According to DFT (PBEsol), Co incorporated on the Pt sublattice (Co_Pt) in Ni4PtFe3 (space group I4/mmm, no. 139) (1/4 substitution) has an electronic density of states near the Fermi level (within about 0.4 eV) of 0.814 states/eV per atom, a degree of spin polarisation around E_F of -50.77 %, a net μ_spin per cell of 46.48 μ_B and a max. atomic spin moment m_s of 2.810 μ_B.
According to PET-MAD-S 1.6 (machine-learned potential), a neutral Pd self-interstitial (Pd_i) in Bi2Pd3S2 (space group I2_13, no. 199) (28-atom supercell, referenced to the pure elements) has a ΔE_f of 0.63 eV.
According to DFT (r2SCAN), a (100)-oriented surface of AlAu2Sr2 (space group Fdd2, no. 43) (8.1 Å thick) has a γ_surf of 0.70 J m-2.
At the MACE-MPA-0 (machine-learned potential) level, Ti3MoAl2 (space group P-3m1) shows a bulk modulus B_0 of 145 GPa.
At the TM level, Ta incorporated on the vanadium sublattice (Ta_V) in GaV2C MAX phase (doped with 25% tantalum) shows an electronic density of states near the Fermi level (within about 0.4 eV) of 0.535 states/eV per atom.
According to DFT (LDA), a (0001)-oriented surface of D019 AlLa3 (13.4 Å thick) has a work function φ of 3.38 eV.
According to RPA@r2SCAN, TiSi3O8 (space group Immm, no. 71) has a ΔE_mix vs. P42/mnm TiO2 and P42/mnm SiO2 of 83.25 meV atom⁻¹.
According to hybrid DFT (HSE06), the (100) surface of SrPtGa3 (space group Cmcm) (12.6 Å film) has a work function φ of 3.85 eV.
According to PBEsol+SOC, Ni5Ba6O15 (space group R32, no. 155) has a max. atomic spin moment m_s of 1.472 μ_B and a max. abs. orbital moment on a single atom of 0.098 μ_B.
At the BEEF-vdW level, a (001)-oriented surface of VTlK2Se4 (space group I-42m, no. 121) (19.1 Å thick) shows an E_vac − E_VBM of 5.56 eV.
At the MACE-MPA-0 (machine-learned potential) level, Sr6SeTe5 (space group C2/m, no. 12) shows an E_f of -1.81 eV atom⁻¹.
According to hybrid DFT (HSE06), a neutral Sn-on-S antisite defect (Sn_S) (next to 3 Sn) in a sheet of Sn2HfS3Se3 (supercell of 27 atoms) (remark: doubtful) has an electron affinity of 5.05 eV.
According to PET-MAD-S 1.6 (machine-learned potential), a neutral Ta vacancy (V_Ta) in PdNb6Ta (space group I4/mmm, no. 139) (32-atom supercell, referenced to the pure elements) has a ΔE_f of 1.71 eV.
At the DFT (PBEsol) level, Mn substituting for Cr (site 1 of 2) in TiCrN2 (space group P-3m1) (1 in 12) (remark: not the ground state) shows a substitution energy of 0.32 eV.
According to PET-MAD-S 1.6 (machine-learned potential), the (100) surface of Zr2Pt2Ga (space group C2/c) (13.3 Å film) has a γ_surf of 1.95 J m-2.
According to hybrid DFT (HSE06), SnAuAgBaSe4 (space group C2, no. 5) has a mean atomic volume of 29.6 Å3/atom.
According to hybrid DFT (HSE06), the (11-20) surface of Hf3ZrBi2As2 (space group P3m1) (5.9 Å film) (remark: doubtful: it includes the strain energy of another functional's geometry) has a γ_surf of 1.36 J m-2.
At the DFT (r2SCAN) level, the (11-20) surface of ZrMo2SiC4 (space group P3m1) (8.5 Å film) shows a work function φ of 3.92 eV.
According to DFT (r2SCAN), a (100)-oriented surface of NiVSi (space group Pnma, no. 62) (8.9 Å thick) (remark: doubtful: the cells may be in different spin or electronic states, so their differences needn't come from the stated change) has an electronic density of states near the Fermi level (within about 0.2 eV) of 0.661 states/eV per atom.
At the HSE06+BSE level, a two-dimensional (2D) nanosheet of Sb2SSe2 (space group R-3m, no. 166) (layer number N = 1) shows a binding energy of the lowest zero-momentum exciton of 0.267 eV and an energy of the lowest optically active exciton of 1.188 eV.
According to SevenNet-0 (machine-learned potential), Zr2AgZn6 (space group P6/mmm) (remark: without LO-TO splitting) has a highest optical phonon frequency at Γ of 187 cm⁻¹.
At the SG4 level, La4Cs4Se3STe4 (space group R3m) shows a ΔE_mix vs. R3m LaCsSeTe and R3m LaCsSTe of 0.955 meV atom⁻¹.
According to DFT (LDA), a (110)-oriented surface of ZnCoY2 (space group Fm-3m, no. 225) (12.0 Å thick) has an electronic density of states near the Fermi level (within about 0.2 eV) of 0.876 states/eV per atom.
According to DFT (LDA), A15 Nb3Te has an E_f of -0.26 eV atom⁻¹.